crystal; space group; functional; remark; result; lab value
CaAg2P4O12; P4/nbm; DFT-r2SCAN; -; "linear pressure coefficient of E_g -7.7 meV/GPa; calculated band gap volume deformation potential 0.64 eV; calculated dE_g^dir/d ln V 0.78 eV; modulus of hydrostatic compression 83.2 GPa"; -
lanthanum gallium aluminum sulfide LaGa2AlS6; C2/c; DFT-r2SCAN; -; "linear pressure coefficient of E_g 13.2 meV/GPa; calculated band gap volume deformation potential -0.55 eV; modulus of hydrostatic compression 41.6 GPa"; -
K3LiSiO4; P2_1/c; DFT-r2SCAN; -; "linear pressure coefficient of E_g 165 meV/GPa; calculated band gap volume deformation potential -6.57 eV; calculated dE_g^dir/d ln V -6.57 eV; modulus of hydrostatic compression 39.9 GPa"; -
Pb3O(BO3)F; Pbcm; r2SCAN+rVV10; -; "linear pressure coefficient of E_g -55.6 meV/GPa; calculated band gap volume deformation potential 2.32 eV; calculated dE_g^dir/d ln V 2.32 eV; modulus of hydrostatic compression 41.8 GPa"; -
MgCrVO4; Imma; r2SCAN+U; -; "linear pressure coefficient of E_g -7.5 meV/GPa; calculated band gap volume deformation potential 1.37 eV; logarithmic volume derivative of the magnetic moment 0.22; modulus of hydrostatic compression 182 GPa"; -
Cs3(NH3)4F3; I-43d; DFT-r2SCAN; -; "linear pressure coefficient of E_g 162 meV/GPa; calculated band gap volume deformation potential -3.88 eV; calculated dE_g^dir/d ln V -3.88 eV; modulus of hydrostatic compression 24.0 GPa"; -
C16H28N6O18P4Zn2; P-1; r2SCAN+rVV10; -; "linear pressure coefficient of E_g -17.9 meV/GPa; calculated band gap volume deformation potential 0.47 eV; calculated dE_g^dir/d ln V 0.45 eV; modulus of hydrostatic compression 26.2 GPa"; -
hafnium tin selenide HfSnSe3; P2_1/m; r2SCAN+rVV10; -; "linear pressure coefficient of E_g -110 meV/GPa; calculated band gap volume deformation potential 3.10 eV; calculated dE_g^dir/d ln V 3.03 eV; modulus of hydrostatic compression 28.2 GPa"; -
B2 rubidium fluoride; -; DFT-r2SCAN; -; "linear pressure coefficient of E_g 200 meV/GPa; calculated band gap volume deformation potential -7.44 eV; calculated dE_g^dir/d ln V -7.44 eV; modulus of hydrostatic compression 37.2 GPa"; RbF (NaCl structure, Fm-3m): bulk modulus = 27.1 GPa
green phase Er211; -; DFT-r2SCAN; "4f levels left out; 4f moments left out"; "linear pressure coefficient of E_g 1.3 meV/GPa; calculated band gap volume deformation potential -0.18 eV; calculated dE_g^dir/d ln V -0.12 eV; logarithmic volume derivative of the magnetic moment 0.05; modulus of hydrostatic compression 139 GPa"; -
BaSnOS; Pbcm; r2SCAN+rVV10; -; "linear pressure coefficient of E_g -72.6 meV/GPa; calculated band gap volume deformation potential 2.06 eV; calculated dE_g^dir/d ln V 2.22 eV; modulus of hydrostatic compression 28.4 GPa"; -
ordered Mg0.4Zn0.6Se0.2S0.8; I-4m2; DFT-r2SCAN; -; "linear pressure coefficient of E_g 65.0 meV/GPa; calculated band gap volume deformation potential -4.39 eV; calculated dE_g^dir/d ln V -4.39 eV; modulus of hydrostatic compression 67.6 GPa"; -